Calculated properties

Calculations on H_i defect in amorphous In-Al-Zn oxide, cation ratio In:Al:Zn = 3:1:2 (structure 3, 154 atoms per cell) with DFT-r2SCAN (remark: a learned potential made the glass; not checked against measurements) yield an average site energy over all O sites, referenced to the lowest-energy configuration found, q = +1 of 0.97 eV and an energy standard deviation across all O sites, charge +1 of 0.39 eV.